Simulation summary

Within HSE06 hybrid DFT, Sr3Pd2Al9 (Immm) is found to have a DOS within ~0.4 eV of EF of 0.322 states/eV per atom.
Within r2SCAN meta-GGA, Sr_{Ca} in cubic pyrochlore calcium pyroniobate (site fraction 1/8) is found to have a lattice constant a of 10.46 Å, an average distance from the dopant site to its 2 nearest neighbors of 2.396 Å and a change in average atomic volume of 0.816 %.
Ca_{Bi}^× in CaPt7Bi2P2 (I4/mmm) (24 atoms per supercell) was studied in HSEsol, where its DOS within ~0.4 eV of EF equals 0.298 states/eV per atom.
Within SevenNet-0+D3(BJ) (machine-learned potential), v_{S}^× (next to 1 Hf and 2 V) in Hf2VSnS8 (P2/m) (relative to the pure elements, supercell of 36 atoms) is found to have a ΔEf of 1.6 eV.
Within DFT (PBEsol), Fe_{Co} in Sc3CoPd2 (P4/mmm) (site fraction 1/4) is found to have a lattice constant a of 3.149 Å, a unit-cell parameter c of 9.928 Å, an average distance from the dopant site to its 8 nearest neighbors of 2.686 Å and a change in average atomic volume of -0.419 %.
Se_{i}^× in ZrSe2Br2 (C2/m) (relative to the pure elements, supercell of 30 atoms) was studied in MACE-MPA-0+D3(BJ) (machine-learned potential), where its ΔEf equals 0.5 eV.
Within r2SCAN meta-GGA, the (110) surface of TiTaPtAl3 (Amm2) (8.2 Å thick layer) is found to have a mean NN distance of 2.637 Å, a slab thickness d between the centres of the outermost atoms of 7.075 Å and a closest atom–atom distance of 2.499 Å.
Within PET-OMat-S (machine-learned potential), the (001) surface of B20 manganese monosilicide (4.5 Å thick layer) is found to have a surface formation energy of 2.0 J m⁻².
Within r2SCAN meta-GGA, Co_{Rh} in Mn3Rh2Se8 (C2/m) (site fraction 1/4) (remark: not the ground state) is found to have a lattice constant a of 12.54 Å, a unit-cell edge length b of 7.244 Å, a unit-cell parameter c of 6.523 Å, an average distance from the dopant site to its 6 nearest neighbors of 2.432 Å and a change in average atomic volume of -1.398 %.
Within r2SCAN meta-GGA, the (100) surface of AlB5N6 (C2) (4.0 Å thick layer) is found to have a calculated direct gap Eg,dir of 0.994 eV.
Within DFT (PBEsol), MnNbO4 (I-4m2) is found to have a lowest zone-center optical phonon frequency (negative if imaginary) of 128.6 1/cm.
Within sX-LDA, a film with its surfaces parallel to the (100) planes of Ba2OHI (thickness t ≈ 12 Å (ordered-cell indices), Pb substitution at the outermost Ba sites) is found to have an ionization energy of 5.1 eV.